DFT results

[ωB97M-V/SMD//B3LYP-D4 with 12 explicit outer waters plus a DLPNO-CCSD(T) correction found without them] aqueous-phase H⁺ dissociation step from HSO4⁻ to SO4²⁻, ligand, in any protonation state: sulfate (remark: the method's mean absolute error on like measurements is 1.0 log units): pKa at 25 °C = 3.5
[r2SCAN+rVV10] α-Al2O3(0001) bearing 15.3 bridging OH groups per nm², after uptake of 5.8 HCl per nm², periodic surface cell, 1.37 nm² in area: mean Bader charge before the modification (surface O bonded to 1 H of the added atoms) = -1.49 e, mean Bader charge after the modification (surface O bonded to 1 H of the added atoms) = -1.42 e, mean length of the intact back bonds to Al before the modification (surface O bonded to 1 H of the added atoms) = 1.874 Å, mean length of the intact back bonds to Al after the modification (surface O bonded to 1 H of the added atoms) = 1.994 Å
[TASK] near-interfacial Si atom occupying one C site in a stack of SiO2 on the polar planes of 4H-SiC, 3.8 Å from the SiO2/4H-SiC(0001) interface (Si face, interface 1), on the SiC side, site bonded to 4 Si (remark: one site in one model; one charge is only metastable; the same calculation in HSE06 missed its lab check): transition level above valence band of 4H-SiC (+2/+1) = -0.40 eV
[r2SCAN+rVV10//rev-vdW-DF2] the reaction CH3C(O)NCH* → CH3C(O)NC* + H* on Co(0001) (remark: not checked against measurements): reaction energy (each species adsorbed separately) = -0.13 eV
[r2SCAN+rVV10 on rev-vdW-DF2 geometries] bare Cu2O(111), ordered monolayer of the thiol C11H24OS (R-SH → RS* + H*, R = 11-hydroxyundecyl, H* on a surface anion), 4.84 molecules per nm², 3 per cell (remark: this kind of calculation missed its lab check; such changes were mostly too negative; a non-stoichiometric surface may be more stable; the molecules pull a cation off the surface, and may etch it): change in work function on coating (the step in the vacuum level, with no band bending) = -0.61 eV
[transition-state theory on rev-vdW-DF2//r2SCAN+rVV10] amorphous SiO2 with 4.1 OH per 100 Å² of surface, dichlorobis(cyclopentadienyl)hafnium adsorbed on a full inhibitor layer of bis(dimethylamino)dimethylsilane (bound by SiMe2(NMe2)2 + H* → SiC4H12N* + C2H7N; 2.1 per nm²), less one molecule per cell,, cell footprint 1.45 nm², gas pressure set to 10 Pa (remark: not checked against measurements; one patch of a glass that a learned potential made; the reference layer relaxed to a lower form; the slab has a lower form; with estimated vibrations): log10 of the equilibrium fractional coverage by the intact molecule, ignoring reactions (250 °C) = -6.9
[r2SCAN+rVV10] single Ti atom on free-standing graphene with a V_C monovacancy, 2% biaxial tensile strain (remark: not checked against measurements; leaving the opening costs more): barrier to pass through the sheet from where it lands = 3.51 eV
[DFT (PBEsol)] Lu2Cu2In [P4/mbm], relaxed using the r2SCAN functional: mean Fermi velocity = 4.70 ×10⁵ m/s
[HSE06//r2SCAN+rVV10] F-terminated MgO(111) (initial bridging fluorine coverage 13.1 nm⁻²) with 4.4 O per nm² exchanged for 2 F each, reaction O(surface) + F2(g) → 2 F(surface) + 1/2 O2(g), periodic surface cell, 0.92 nm² in area (remark: not checked against measurements; a rebuilt layer, which a real surface needn't reach): mean reaction energy (from zero up to this coverage) = -4.73 eV
[HSE06 on r2SCAN geometries] amorphous InGaZnO4 (cooled at 3 K/ps), O atom (bonded to 1 In and 2 Ga; to 1 In, 2 Ga and 1 Zn without the defect; 2.57 Å from the defect) at an O vacancy holding one H (charge -1; as H on metal; the missing O was bonded to 2 Ga and 2 Zn; nearest metals Zn at 1.3 Å, Zn at 1.6 Å, Ga at 2.3 Å, In at 2.8 Å and Ga at 3.2 Å) (remark: such values missed their lab check; a learned potential made the glass; it may ionize in a larger cell; metals trap two of the electrons, and in HSE06 such forms are almost never as stable as charge +1; the sign means little, as η is near 1): quadrupole coupling C_Q of ¹⁷O = -4.11 MHz
[r2SCAN on r2SCAN+rVV10 geometries] hydroxylated monoclinic HfO2(-111), with 2.3 terminal OH and 2.3 bridging OH per nm², C atom (bonded to 2 H and 2 C; one of 2 alike) of intact adsorbed BuNH2, coverage 0.76 per nm²: Bader charge of C (ground state) = 0.06 e, Bader charge of C (with the core hole, counting its charge) = -1.07 e, adsorbate's gain of Bader electrons with the core hole (which overstates the charge transfer) = 0.08, range of the initial-state C 1s shifts over the like atoms (highest less lowest) = 0.16 eV
[r2SCAN+rVV10//rev-vdW-DF2] the reaction CO2* → CO* + O* on Al/Ir-terminated IrAl(110) (remark: the same calculation in rev-vdW-DF2 missed its lab check): activation barrier from the adsorbed reactant = 0.28 eV, energy of the transition state relative to the gas-phase reactant = -0.40 eV
[ωB97X-D3(BJ)] gaseous SbOCl⁺, doublet, cation of: chlorooxoantimony: harmonic wavenumber (mode 1 of 3 in ascending order) = 158 cm-1, harmonic wavenumber (mode 2 of 3 in ascending order) = 455 cm-1, harmonic wavenumber (mode 3 of 3 in ascending order) = 692 cm-1
[harmonic transition-state theory on optB88-vdW//rev-vdW-DF2] Al(C2H5)3I* → Al(C2H5)2I* + C2H5* on the Al-terminated γ-TiAl (110) surface (remark: the same calculation in rev-vdW-DF2 missed its lab check on barriers): log10 of the forward rate constant in s⁻¹ (200 °C) = 7.3, log10 of the forward rate constant in s⁻¹ (300 °C) = 8.2, log10 of the forward rate constant in s⁻¹ (400 °C) = 8.9, log10 of the backward rate constant in s⁻¹ (300 °C, per site at unit coverages) = 6.2
[r2SCAN+rVV10//rev-vdW-DF2] the reaction Al(C2H5)(Cp)* → Al(C2H5)* + (Cp)* on Al-terminated θ-CuAl2(001) (remark: the same calculation in rev-vdW-DF2 missed its lab check; a bond is so stretched that an adsorbate may be little more than its pieces; the saddle has no imaginary mode on a rigid slab): activation barrier from the adsorbed reactant = 0.04 eV
[r2SCAN meta-GGA] zinc-blende InP, O dopant on a P site, zero net charge, N↑ − N↓ = 1: on-site force constant of O (softest direction) = 4.4 eV/Å², on-site force constant of O (intermediate direction) = 4.4 eV/Å², on-site force constant of O (stiffest direction) = 4.8 eV/Å²
[detailed balance with unit sticking on optB88-vdW//rev-vdW-DF2] Mo2N(001) slab (β phase, Mo/N termination) with (CH3)2NNH2 adsorbed (remark: the same calculation in rev-vdW-DF2 missed its lab check on binding energies): log10 of the desorption rate constant in s⁻¹ (200 °C) = -1.2, log10 of the desorption rate constant in s⁻¹ (300 °C) = 2.1, log10 of the desorption rate constant in s⁻¹ (400 °C) = 4.4
[LAK on r2SCAN geometries] amorphous InGaZnO_x (In/Ga/Zn molar ratio 2/1/3), O atom (bonded to 2 In and 2 Zn at 1.97 to 2.36 Å), defect-free, melt-quenched sample 1 (remark: such values missed their lab check; a learned potential made the glass): quadrupole coupling C_Q of ¹⁷O = 2.46 MHz
[detailed balance with unit sticking on RPBE//rev-vdW-DF2] NH3 adsorbed on Ru/Si-terminated CsCl-type RuSi(110) (remark: the same calculation in rev-vdW-DF2 missed its lab check on binding energies): log10 of the desorption rate constant in s⁻¹ (200 °C) = 10.9, log10 of the desorption rate constant in s⁻¹ (300 °C) = 11.6, log10 of the desorption rate constant in s⁻¹ (400 °C) = 12.1
[r2SCAN+rVV10//rev-vdW-DF2] the reaction CH3C(CH)CH2* → CH3C(CH)CH* + H* on Mo(321) (remark: the same calculation in rev-vdW-DF2 missed its lab check): activation barrier from the adsorbed reactant = 0.49 eV
[HSE06 (relaxed in HSE06)] N_O in amorphous In-Zn oxide (In:Zn = 1:2), site mean, E_F set to the CBM, μ values = ½E(N2) and ½E(O2) (remark: a learned potential made the glass; not checked against measurements, and a related check on crystals missed): formation energy (charge +1) = 5.07 eV, formation energy (charge 0) = 4.66 eV, formation energy (charge -1) = 4.03 eV
[RPBE + defect scattering theory] Ni2Al3 [P-3m1], Ni vacancy (remark: not checked against measurements): residual resistivity in the dilute limit (averaged over directions) = 10.4 μΩ cm per at.%
[HSE06 hybrid DFT] same-side S divacancy in free-standing single-layer 1T-HfS2 (remark: a shallow level, mostly set by the cell's size; depends on the cell's size; such values missed their lab check): transition level above valence band (+2/+1) = 1.58 eV, transition level below conduction band (+2/+1) = 0.60 eV, transition level relative to the vacuum level (+2/+1) = -5.48 eV, transition level above valence band (+1/0) = 1.92 eV, transition level below conduction band (+1/0) = 0.27 eV, transition level relative to the vacuum level (+1/0) = -5.14 eV
[DD-PBE0] substitutional N at the O site in a-InGaZnO with In:Ga:Zn = 1:3:2, for E_F at the conduction band minimum and ½N2 and ½O2 reservoirs, at the oxygen site formerly bound to gallium at 1.82 and 1.88 Å and zinc at 1.94 Å (remark: a learned potential made the glass; not checked against measurements, and a related check on crystals missed; a single hole may be bound too weakly; one site in one model): formation energy (charge 0) = 4.67 eV
[rev-vdW-DF2] H transfer from H2O2* to iPr-amd* to form HiPr-amd* and OOH* on Cu(111), HiPr-amd: N,N'-diisopropylacetamidine, iPr-amd: N,N'-diisopropylacetamidinate (remark: not checked against measurements): reaction energy (each species adsorbed separately) = -0.29 eV
[ωB97M-V//ωB97X-D3(BJ)] gaseous O2CH, name: the neutral radical of the formato ligand: change in the anion's energy on relaxing from the neutral's geometry = -0.35 eV
[DFT (PBEsol)] layered hexagonal AlN, held flat, with Ge substituted on 12.5% of cation sites and 4.17% of cation sites left vacant for charge compensation, stress-free, Al40Ge6N48 SQS supercell, one configuration (remark: not checked against measurements): energy relative to the wurtzite phase = 192.2 meV per formula unit
[HSE06//r2SCAN+rVV10] a-Si3N4 with mixed NH2/NH termination (restructured, HCl uptake of 5.2 molecules nm⁻²), periodic surface cell, 1.16 nm² in area (remark: a rebuilt layer, which a real surface needn't reach; one patch of a glass that a learned potential made): shift of the vacuum level from the unmodified surface (against the potential deep in the slab) = 0.69 eV
[HSE06 hybrid DFT] O vacancy with added NH near the interface of amorphous SiO2 on amorphous InGaZnO4, 5.6 angstroms inside the SiO2 (amorphous) from interface 1 (remark: one site in one model): net spin moment (charge state 0) = 0.00 μB
[PBE0-D3(BJ)//ωB97X-D3(BJ)] the gas-phase dissociation Al(NMe2)2 → Al(NMe2) + NMe2 (remark: not checked against measurements): bond dissociation energy at 0 K = 1.97 eV
[dielectric-dependent range-separated hybrid r2SCAN] Nb_Mo with an adjacent Se vacancy in freestanding single-layer 2H-MoSe2: most stable charge with Fermi level in mid gap = -1 e, highest stable charge = 0.00 e, lowest stable charge = -1 e
[transition-state theory on HSE06-D3(BJ)//r2SCAN+rVV10] amorphous TiO2 with 4.1 OH per 100 Å² of surface, reaction [C4H9O3P]H* + MoCl5 → [C4H9O3P]MoCl4* + HCl at a full inhibitor layer of butylphosphonic acid (bound by BuPO3H2 + OH* → PC4H10O3* + H2O; 3.4 per nm²), cell footprint 1.46 nm², gas pressure set to 10 Pa (remark: not checked against measurements; from a constrained structure, not a true saddle; one patch of a glass that a learned potential made; the products lie above the transition state; with estimated vibrations): Arrhenius activation energy of the reaction from the adsorbed state (400 °C) = 0.55 eV, log10 of the rate constant of the reaction from the adsorbed state in s⁻¹ (400 °C) = 7.1, log10 of the reaction probability per collision (400 °C) = -4.1